Simulation summary

Calculations on Cu_Si in 3C-silicon carbide (3C polytype, charge -2, spin 1/2, about C1 symmetry, nucleus: Si with 4 C at 1.83 to 1.91 Å, 3.05 Å from the atom with the most spin) with r²SCAN on HSE06 geometries yield a Voronoi atomic spin population ρ of 0.007 electrons.